Compound & Case & Method & Remark & Result \\
\hline
amorphous oxide of In and Ga in the atomic ratio 2:1 & O atom (neighbours Ga at 2.00 Å (which has 5 O), In at 2.08 Å (6 O), Ga at 2.14 Å (6 O), In at 2.19 Å (6 O)), defect-free, quenched sample 2, 1 eV broadening, energy scale calibrated to ZnO's measured peak & LAK with a full core hole on r2SCAN geometries & not checked against measurements; a learned potential made the glass & cross section at the 1st of 2 maxima in the O K-edge NEXAFS spectrum 1.09 Mb; O K-edge absorption cross section at the 2nd of 2 peaks 0.62 Mb \\
amorphous oxide of In and Ga in the atomic ratio 1:2 & O atom (neighbours Ga at 1.90 Å (which has 4 O), In at 2.08 Å (7 O), In at 2.25 Å (6 O), In at 2.28 Å (6 O)), defect-free, quenched sample 7, 1 eV broadening, energy scale calibrated to ZnO's measured peak & r2SCAN with a full core hole & not checked against measurements; a learned potential made the glass & cross section at the 1st of 2 maxima in the O K-edge NEXAFS spectrum 1.40 Mb; O K-edge absorption cross section at the 2nd of 2 peaks 0.99 Mb \\
amorphous In-Ga-Zn oxide (In:Ga:Zn = 1:4:1) & O atom (neighbours Ga at 1.81 Å (which has 4 O), Zn at 1.92 Å (4 O), Zn at 1.97 Å (4 O); 2.63 Å from the defect) at an O vacancy (charge +2; the missing O was bonded to 2 Ga and 2 Zn; nearest metals Ga at 2.0 Å, Zn at 2.4 Å, Ga at 2.8 Å, Zn at 2.9 Å and Zn at 3.3 Å), 1 eV broadening, energy scale calibrated to ZnO's measured peak & r2SCAN with a full core hole & not checked against measurements; a learned potential made the glass & cross section at the 1st of 6 maxima in the O K-edge NEXAFS spectrum 1.02 Mb; O K-edge absorption cross section at the 2nd of 6 peaks 0.83 Mb; O K-edge absorption cross section at the 3rd of 6 peaks 0.82 Mb; peak absorption cross section σ$_{peak}$ at the oxygen K edge (4th peak out of 6) 0.79 Mb; peak absorption cross section σ$_{peak}$ at the oxygen K edge (5th peak out of 6) 0.43 Mb; peak absorption cross section σ$_{peak}$ at the oxygen K edge (6th peak out of 6) 0.51 Mb \\
amorphous oxide of In and Zn in the atomic ratio 2:1 & O atom (neighbours Zn at 2.04 Å (which has 4 O), In at 2.14 Å (6 O), In at 2.15 Å (5 O), In at 2.17 Å (5 O)), defect-free, quenched sample 5, 1 eV broadening, energy scale calibrated to ZnO's measured peak & r2SCAN with a full core hole & not checked against measurements; a learned potential made the glass & cross section at the 1st of 3 maxima in the O K-edge NEXAFS spectrum 0.89 Mb; O K-edge absorption cross section at the 2nd of 3 peaks 0.77 Mb; O K-edge absorption cross section at the 3rd of 3 peaks 0.79 Mb \\
amorphous InGaZnO_x (In/Ga/Zn molar ratio 4/1/1) & O atom (of a hydroxyl; neighbours In at 2.28 Å (which has 6 O), In at 2.41 Å (6 O), In at 2.48 Å (6 O); H at 0.965 Å; 0.97 Å from the defect) at interstitial H (charge +1; as a hydroxyl; nearest metals In at 2.7 Å, Zn at 2.7 Å, Zn at 2.8 Å, In at 2.8 Å and In at 2.9 Å), 1 eV broadening, energy scale calibrated to ZnO's measured peak & r2SCAN with half a core hole & not checked against measurements; a learned potential made the glass & cross section at the 1st of 3 maxima in the O K-edge NEXAFS spectrum 1.00 Mb; O K-edge absorption cross section at the 2nd of 3 peaks 1.20 Mb; O K-edge absorption cross section at the 3rd of 3 peaks 0.65 Mb \\
amorphous oxide of In and Ga in the atomic ratio 1:5 & O atom (of a hydroxyl; neighbours Ga at 1.87 Å (which has 5 O), In at 2.19 Å (5 O); H at 0.978 Å; 0.98 Å from the defect) at interstitial H (charge +1; as a hydroxyl; nearest metals Ga at 2.4 Å, Ga at 2.5 Å, In at 2.7 Å, Ga at 2.8 Å and Ga at 3.0 Å), 1 eV broadening, energy scale calibrated to ZnO's measured peak & LAK with a full core hole on r2SCAN geometries & not checked against measurements; a learned potential made the glass & cross section at the 1st of 2 maxima in the O K-edge NEXAFS spectrum 1.30 Mb; O K-edge absorption cross section at the 2nd of 2 peaks 1.39 Mb \\
amorphous InGaZnO4 (cooled at 3 K/ps) & O atom (neighbours Ga at 1.86 Å (which has 4 O), Ga at 1.86 Å (5 O), Zn at 1.93 Å (4 O)), defect-free, quenched sample 6, 1 eV broadening, energy scale calibrated to ZnO's measured peak & LAK with a full core hole on r2SCAN geometries & not checked against measurements; a learned potential made the glass & cross section at the 1st of 2 maxima in the O K-edge NEXAFS spectrum 1.16 Mb; O K-edge absorption cross section at the 2nd of 2 peaks 0.53 Mb \\
amorphous Ga-Zn oxide (Ga:Zn = 5:1) & O atom (of a hydroxyl; neighbours Ga at 1.89 Å (which has 4 O), Ga at 1.90 Å (4 O); H at 0.991 Å; 0.99 Å from the defect) at interstitial H (charge +1; as a hydroxyl; nearest metals Ga at 2.4 Å, Ga at 2.5 Å, Ga at 2.7 Å, Ga at 3.1 Å and Ga at 3.4 Å), 1 eV broadening, energy scale calibrated to ZnO's measured peak & LAK with a full core hole on r2SCAN geometries & not checked against measurements; a learned potential made the glass; includes a lasting rearrangement of the glass & cross section at the 1st of 3 maxima in the O K-edge NEXAFS spectrum 1.17 Mb; O K-edge absorption cross section at the 2nd of 3 peaks 1.35 Mb; O K-edge absorption cross section at the 3rd of 3 peaks 0.54 Mb \\
amorphous InGaZnO_x (In/Ga/Zn molar ratio 2/1/3) & O atom (of a hydroxyl; neighbours Zn at 2.02 Å (which has 5 O), In at 2.17 Å (6 O), Zn at 2.18 Å (5 O); H at 0.981 Å; 0.98 Å from the defect) at interstitial H (charge +1; as a hydroxyl; nearest metals Zn at 2.4 Å, Ga at 2.4 Å, In at 2.4 Å, Zn at 2.6 Å and In at 2.7 Å), 1 eV broadening, energy scale calibrated to ZnO's measured peak & r2SCAN with a full core hole & not checked against measurements; a learned potential made the glass; includes a lasting rearrangement of the glass & cross section at the 1st of 2 maxima in the O K-edge NEXAFS spectrum 1.41 Mb; O K-edge absorption cross section at the 2nd of 2 peaks 1.08 Mb \\
amorphous InGaZnO_x (In/Ga/Zn molar ratio 1/1/2) & O atom (neighbours Ga at 1.92 Å (which has 4 O), Ga at 1.99 Å (4 O), In at 2.10 Å (5 O), Zn at 2.32 Å (4 O); 3.8 Å from the defect) at an O vacancy (charge +2; the missing O was bonded to 2 Ga and 1 Zn; nearest metals Zn at 1.9 Å, Ga at 2.2 Å, Zn at 2.5 Å, Zn at 2.6 Å and Ga at 2.9 Å), 1 eV broadening, energy scale calibrated to ZnO's measured peak & r2SCAN with a full core hole & not checked against measurements; a learned potential made the glass; includes a lasting rearrangement of the glass & cross section at the 1st of 3 maxima in the O K-edge NEXAFS spectrum 1.07 Mb; O K-edge absorption cross section at the 2nd of 3 peaks 0.89 Mb; O K-edge absorption cross section at the 3rd of 3 peaks 0.38 Mb \\
amorphous oxide of Ga and Zn in the atomic ratio 1:1 & O atom (neighbours Ga at 1.85 Å (which has 4 O), Ga at 1.89 Å (4 O), Ga at 1.98 Å (3 O); 3.07 Å from the defect) at an O vacancy (charge 0; the missing O was bonded to 1 Ga and 3 Zn; nearest metals Zn at 1.6 Å, Ga at 1.6 Å, Zn at 1.8 Å, Ga at 3.0 Å and Zn at 3.0 Å), 1 eV broadening, energy scale calibrated to ZnO's measured peak & LAK with a full core hole on r2SCAN geometries & not checked against measurements; a learned potential made the glass & cross section at the 1st of 2 maxima in the O K-edge NEXAFS spectrum 0.93 Mb; O K-edge absorption cross section at the 2nd of 2 peaks 1.10 Mb \\
amorphous oxide of Ga and Zn in the atomic ratio 1:2 & O atom (neighbours Ga at 1.87 Å (which has 4 O), Zn at 2.00 Å (4 O), Zn at 2.05 Å (4 O), Zn at 2.13 Å (4 O)), defect-free, quenched sample 7, 1 eV broadening, energy scale calibrated to ZnO's measured peak & LAK with a full core hole on r2SCAN geometries & not checked against measurements; a learned potential made the glass & cross section at the 1st of 3 maxima in the O K-edge NEXAFS spectrum 1.13 Mb; O K-edge absorption cross section at the 2nd of 3 peaks 0.82 Mb; O K-edge absorption cross section at the 3rd of 3 peaks 0.46 Mb \\